Calculated properties

ZrCoAs in F4̄3m, biaxially strained by +2.4% in the (001) plane, cell otherwise fixed; HSE06; lowest Γ-point phonon frequency excluding acoustic modes (imaginary reported as negative): 200.9 1/cm
SiC in P3m1, -3% uniaxial strain along [11-20]; non-SCC DFTB (tight binding); lowest Γ-point phonon frequency excluding acoustic modes (imaginary reported as negative): 175.3 1/cm
Na3HgF6 in R3; GGA-PBEsol; lowest Γ-point phonon frequency excluding acoustic modes (imaginary reported as negative): 52.44 1/cm
LaPtGe₃ in I4mm, uniaxial [001] strain of -1.5%; MACE-MPA-0 (machine-learned potential); lowest Γ-point phonon frequency excluding acoustic modes (imaginary reported as negative): 69.19 1/cm
Sn₂GeSi₂ in R3̄m, (0001)-plane biaxial strain: +1.6%; GGA-PBEsol; lowest Γ-point phonon frequency excluding acoustic modes (imaginary reported as negative): 30.28 1/cm
TiVN in P4/nmm; HSE06; lowest Γ-point phonon frequency excluding acoustic modes (imaginary reported as negative): 201.1 1/cm
La2Y2PSbBi2 in P2/m, -1.2% biaxial strain in the (100) plane; r²SCAN; lowest Γ-point phonon frequency excluding acoustic modes (imaginary reported as negative): 55.56 1/cm
fluorite-type SrCl2 in Fm-3m, -2.4% uniaxial strain along [110]; r2SCAN+D3(BJ); lowest Γ-point phonon frequency excluding acoustic modes (imaginary reported as negative): 138.5 1/cm
Cd2MnI5Cl in Cm, +1.5% uniaxial strain along [100]; r2SCAN+rVV10; lowest Γ-point phonon frequency excluding acoustic modes (imaginary reported as negative): 37.75 1/cm
Ag2Ga2STe3 in C2, at 1.5 GPa; GGA-PBEsol; lowest Γ-point phonon frequency excluding acoustic modes (imaginary reported as negative): 21.44 1/cm
MgTaPt₂ in P4/mmm; PET-OMat-S (machine-learned potential); lowest Γ-point phonon frequency excluding acoustic modes (imaginary reported as negative): 85.86 1/cm
ThOHBr in R3̄m; rVV10; lowest Γ-point phonon frequency excluding acoustic modes (imaginary reported as negative): 56.21 1/cm